First-principles data

BLYP predicts that Hf8C3N3 (Cm) (Cm order with 67% unlike pairs) (remark: doubtful: it includes the strain energy of another functional's geometry) has a total energy with respect to the C2/m configuration with 33% unlike-atom pairs of -19.12 meV atom⁻¹.

PET-OMat-S+D3(BJ) (machine-learned potential) gives triclinic ordered Hf0.5Zr0.5S2 (P-1) a total energy with respect to the C2/m configuration with 33% unlike-atom pairs of 0.394 meV atom⁻¹.